Computed values

bulk InAs (F-43m) in which 3.12% of the arsenic sites are occupied by sulfur (impurity density 5.6×10²⁰ cm⁻³), periodic array of neutral dopants, at the undoped r2SCAN+rVV10 lattice, site symmetry -43m
functional: r2SCAN
remark: not checked against measurements
average bond length around S: 2.658 angstrom
magnitude of the S off-centring from the lattice site: 0.00 angstrom
avg. NN bond length of the replaced host atom (undoped): 2.634 angstrom

second transition state in the aqueous cleavage of the Al-N bond of Al(OH)2(H2O)-NHAl(OH)2(H2O) (a cluster model of AlN) by HO2⁻ (keeping its O-O bond), 3 further explicit waters, etchant at 1 mol/L, a path on which the metal first binds the new group; at this point: Al-N breaks
functional: ωB97M-V/SMD//B3LYP-D4
Al(central)–N(leaving) Wiberg index: 0.11
net atomic charge of the aluminum centre from intrinsic atomic orbitals: 1.49 e
net atomic charge of the leaving N from IAO population analysis: -1.08 e

TiO₂ (rutile), (110) film at -1% biaxial strain, space group Imma
functional: r2SCAN+rVV10
remark: not checked against measurements
computed band-gap energy: 2.25 eV

Cu2O(100) with 5.6 bridging OH per nm² (a model of copper's native oxide), aniline adsorbed, 1.43 nm² cell, gas at 10 Pa
functional: transition-state theory on rev-vdW-DF2//r2SCAN+rVV10
remark: not checked against measurements
base-10 logarithm of the equilibrium fractional coverage of the intact adsorbate at 250 °C, without reactions: -6.7

atomic C overlayer on the Al-terminated γ-TiAl(110) surface, 1.37 nm² cell
functional: RPBE//rev-vdW-DF2
remark: not checked against measurements
average formation energy per adsorbate at a coverage of 0.7 nm⁻², relative to gas-phase CH₄ and H₂: 1.64 eV

reaction Mo(N(CH3)2)4* → Mo(N(CH3)2)3* + N(CH3)2* on Mo(110) precovered with 11.4 O per nm², 1.75 nm² cell
functional: harmonic transition-state theory on rev-vdW-DF2
remark: this method missed its lab check on clean surfaces' barriers; the layer has a lower arrangement that the search missed; the saddle has no imaginary mode on a rigid slab; the layer rearranges into a higher form than its reference, and a lower one may exist; getting through the layer probably has a higher barrier; may be too fast, as any rise to the separated fragments isn't counted
log10 of the reactive sticking coefficient at 300 °C, neglecting site blocking by the layer: 0.0

C_ad on the Si-terminated CoSi₂(111) slab already bearing 3.6 CO adsorbates per nm², 1.12 nm² cell
functional: rev-vdW-DF2
remark: this method missed its lab check on clean surfaces
formation energy referenced to gas-phase CH₄ and H₂: 3.59 eV

diamond cubic Si (Fd-3m), interstitial W, charge +1, spin 1/2, about C3v symmetry, nucleus: Si with 4 Si at 2.35 to 2.36 Å, 6.09 Å from the atom with the most spin, mean of 6 alike
functional: DD-PBE0 on HSE06 geometries
remark: sensitive to the k-mesh
spin-up minus spin-down electron count in the atom's Voronoi cell: 0.005 electrons

gaseous BH2OCH(CH2N(CH3)2)(CH3), 10 Pa in 100 Pa of N2
functional: unimolecular rate theory on PBE0-D3(BJ)
remark: the same calculation in ωB97M-V missed its lab check on main-group rates; faster routes may be missing
log10(k_max / s⁻¹) for total one-step unimolecular decomposition at 100 °C, with k_max an upper bound: -18.6
log10(k_max / s⁻¹) for total one-step unimolecular decomposition at 200 °C, with k_max an upper bound: -10.5
log10(k_max / s⁻¹) for total one-step unimolecular decomposition at 300 °C, with k_max an upper bound: -5.1
log10(k_max / s⁻¹) for total one-step unimolecular decomposition at 400 °C, with k_max an upper bound: -1.4
T(k_tot,upper = 0.01 s⁻¹) for one-step unimolecular decomposition: 380 °C

beta-silicon nitride (P6₃/m, No. 176), P dopant on a Si site (P(Si)), charge 0, spin 1/2, about C1 symmetry, nucleus: Si with 4 N at 1.72 to 1.74 Å, 3.13 Å from the atom with the most spin
functional: DD-PBE0 on HSE06 geometries
remark: this charge is never the stable one
spin-up minus spin-down electron count in the atom's Voronoi cell: 0.029 electrons

(011̄2) facet of InF₃, reaction In(hfac)* + F* + Hhfac(g) → In(hfac)2* + HF(g) at a top In atom (originally bonded to 6 F), 1.17 nm² cell
functional: RPBE//r2SCAN+rVV10
remark: not checked against measurements; a state may be metastable; crowded by its periodic images
ligand uptake energy (negative = exothermic): 1.72 eV

outward hopping of atomic C at the Ta(110) facet, 1.6 C atoms/nm², from its most stable site up to 2.15 Å deep to that on the surface
functional: r2SCAN+rVV10 on rescaled rev-vdW-DF2 geometries
overall ΔE‡ (no ZPE correction): 1.30 eV